Fe3Al2Si3 [#2], interstitial Ag by r²SCAN, against HSE06's band edges → donor level below the CBM 0.51 eV, deepest defect level measured from the nearest band edge 0.49 eV
GeSiO4 [P3121] by r²SCANh → cell volume per atom 13 A^3/atom
CaFe6Al6 [#71] by DFT (r2SCAN) → formation energy from the elements -0.2 eV per atom
A15 Nb3Pt [#223] by DFT (r2SCAN) → ρ_calc 11.38 g/cm³, E_hull (compound itself excluded from the hull) -15 meV per atom, E_coh per atom 6.70 eV per atom, Fermi-level density of states 1.36 per eV per atom [experiment: density 11.5 g/cm³]
RbPbPS4 [#19] by derived from HSE06, and from the study of self-trapping (r²SCAN, with the carrier's self-interaction removed), with any spin-orbit correction → calculated energy gap, corrected for any spin-orbit coupling, minus the depth of the self-trapped hole (STH) state measured from the VBM 1.66 eV
I-copper tungsten selenide(001) slab by r²SCAN+rVV10 → E_surf 0.2 J/m2
K2TeCl4 [I4/mmm] by r²SCAN+rVV10 → formation energy from the elements -1.6 eV per atom
NdNi4Cu [Cmmm] by DFT (r2SCAN) → cell volume per atom 14 A^3/atom
La8Cu7NbO24 [Pm-3m] by r²SCAN+U → calculated band gap E_g 0.0 eV
ZnIn2GeN4 [#121] by r²SCANh → cell volume per atom 13 A^3/atom
Co2Ga3(01-11) slab [#164] by DFT (r2SCAN) → workfunction 4.5 eV
Hg4CdS5 [P3m1] by r²SCAN+rVV10 → modulus of rigidity (G) 14 GPa, E-modulus 38 GPa
Sc3MgIn(001) slab [#63] by r²SCAN+rVV10 → E_surf 1.3 J/m2
spinel zinc chromite(111) slab by DFT (r2SCAN) → r2SCAN E_ads(NH3, molecular) -1.82 eV
Cu2SiS3 [#36] by DFT (r2SCAN) → cell volume per atom 17 A^3/atom
HgGa4As4Se [#160] by r²SCAN+rVV10 → cell volume per atom 24 A^3/atom
MgZn3Se4 [#121], neutral Se vacancy by r²SCAN+rVV10 → vacancy-induced Δμ_tot 0.00 μ_B
KNa3WO5 [#12] by DFT (r2SCAN) → modulus of rigidity (G) 26 GPa, E-modulus 67 GPa
AgIrS2 [#11] by DFT (r2SCAN) → electronic contribution to the dielectric constant from r2SCAN 10.94
Sc5In2Bi2 [Cmce] by DFT (r2SCAN) → elongation of the equilibrium morphology 1.03, flatness of the Wulff polyhedron 1.38, Wulff area fraction of the main facet family 32 %, weighted surface energy γ̄ (Wulff shape) 0.94 J/m2, energy of formation of a 5 nm nanocrystal -0.479 eV per atom, degree of sphericity of the equilibrium crystal habit 0.92
MgIn3 [Pm-3m], (111) surface by DFT (r2SCAN) (remark: on (111), next to In and Mg) → final-state energy for H2O dissociation onto adjacent sites (r2SCAN) -0.33 eV
Er5Ru19P12 [#189] by DFT (r2SCAN) → cell volume per atom 15 A^3/atom
B3 magnesium monoxide by DFT (r2SCAN) → magnetic moment 0.0 μB/atom
Lu4MnS7 [Cm] by DFT (r2SCAN) → modulus of rigidity (G) 43 GPa, E-modulus 109 GPa